compound, symmetry, system, functional, remark, r2SCAN energy of H2O fragments coadsorbed on neighboring sites [eV]
ErBiO3, R3c, (11-20) surface, r²SCAN, "on (11−20), O next to Bi and Er, H to O", -1.61
molybdenum digermanide (MoGe2), No. 62, (102) surface, r²SCAN, "on (102), O next to Ge and Mo, H to Ge", -0.99